Calculated properties

At the AFQMC on cohesion (with the RPA's size correction) level, ZnBeSi$_{2}$N$_{4}$ [I-4] shows an AFQMC atomization energy per atom of 5.37 eV per atom and a relative correlation contribution to the cohesive energy of 37 %.

At the r2SCAN+rVV10 level, Na2Cu2Si4O11·2H2O [P-1] shows a formation energy of -2.10 eV per atom.

According to derived from diffusion Monte Carlo on cohesion (with LDA's fixed nodes) and from the RPA on formation and cohesion (on r2SCAN's orbitals), Ba$_{2}$MgP$_{2}$ [Cmc2$_{1}$] has a cohesive-energy deficit in the random-phase approximation (RPA) of 0.04 eV per atom.

At the r²SCAN level, the MgTi$_{2}$O$_{4}$(01-12) surface [R3m] shows a specific surface energy of 1.37 J m⁻².

According to HSE, SbTeSe$_{3}$ [P2$_{1}$/m] has a calculated band gap of 0.00 eV.

According to r²SCAN, LaPdAl$_{3}$ [I4mm] has a magnetic moment per atom of 0.00 Bohr magnetons per atom.

According to r2SCAN with spin-orbit coupling, GeV$_{4}$Te$_{4}$S$_{4}$ [F-43m] (spins: c) has a signed inversion gap at the r2SCAN level (positive if normal, negative if inverted) of 0.11 eV.

According to r²SCAN, Fe5Co4 [I4/mmm] has a magnetic moment per atom of 2.44 Bohr magnetons per atom.

According to r²SCAN, ZrNiSi$_{2}$ [Cmcm] has a cell volume per atom of 14.5 A^3/atom.

According to r²SCAN, Cs$_{2}$CoO$_{3}$ [Cmce] has a magnetic moment per atom of 0.00 Bohr magnetons per atom.

At the r²SCAN level, the (11-20) surface of Hf5AgBi3 [P63/mcm] (remark: perhaps lowered by a distortion) shows a specific surface energy of 1.10 J m⁻².

At the r²SCAN level, Al7Fe5Ho [Imm2, No. 44] shows a formation energy of -0.36 eV per atom.

According to diffusion Monte Carlo on cohesion (with LDA's fixed nodes, against r2SCAN), KSbO$_{3}$ [R-3] has a diffusion Monte Carlo correction to the cohesive energy of 0.08 eV per atom.

At the r²SCAN level, DyZnAl [P63/mmc] shows a cell volume per atom of 20.5 A^3/atom.

At the r²SCAN level, Ag$_{2}$GaBS$_{4}$ [I-4] shows a G-modulus of 22 GPa and a Young's modulus of elasticity of 59 GPa.

At the r²SCAN level, the YPt$_{2}$Zn$_{4}$(310) surface [P4$_{2}$/mnm] shows a work function of 3.85 eV.

According to r²SCAN, brownmillerite Ba$_{2}$In$_{2}$O$_{5}$ has a theoretical density of 6.33 g/cm3, an energy relative to competing phases of 1 meV/atom and a cohesive energy E$_{c}$ of 4.88 eV per atom.

According to r²SCAN, CdCr2Se3S [Imm2] has a magnetic moment per atom of 0.86 Bohr magnetons per atom.

According to PBEsol+DMFT at 600 K with a fixed double counting, paramagnetic, Mn5Al [Cmmm] has an energy gap from paramagnetic DMFT of 0.0 eV, a largest equal-time local moment ⟨m_z²⟩^(1/2) from dynamical mean-field theory (DMFT) of 3.34 Bohr magnetons and a largest screened local moment along one axis from paramagnetic DMFT of 3.04 Bohr magnetons.

According to r2SCAN+rVV10, ZnGaAlO4 [Imma] has a theoretical density of 5.47 g/cm3, an energy relative to competing phases of 8 meV/atom and a cohesive energy E$_{c}$ of 5.34 eV per atom.

According to r²SCAN, the cubic Laves phase ScNi$_{2}$(100) surface (NM calculation) has a specific surface energy of 2.04 J m⁻².

According to r²SCAN, Fe$_{3}$Ir$_{4}$ [C2/m] has a formation energy of -0.11 eV per atom.

At the HSE level, CsVN$_{2}$ [Fd-3m] shows a calculated E$_{g}$ (direct) of 1.28 eV.

According to r²SCAN, Ti$_{2}$S$_{3}$ [C2/m] (remark: the magnetic order is undecided) has a magnetic moment per atom of 0.00 Bohr magnetons per atom.